First-principles data

Cd3MnTe4 (R3m), spins alternating (10-10) planes by TASK → magnetization M 0.00 μ_B/atom